First-principles data

Q: What does BEEF-vdW give for VTiSiC3 (space group P3m1, No. 156) (under 1.5 GPa pressure)?
A: The mean atomic volume is 11.7 A^3/atom.

Task: estimate the SOGGA result for BaRh2GeP (space group Fmm2, No. 42).
Answer: mean atomic volume 19.8 A^3/atom

Task: estimate the PET-OMat-S (machine-learned potential) result for Nb3VC2N2 (space group R-3m, No. 166).
Answer: mean atomic volume 10.7 A^3/atom

Q: What does HISS give for In3GaP4 (space group Pmm2, No. 25)?
A: The mean atomic volume is 23.8 A^3/atom.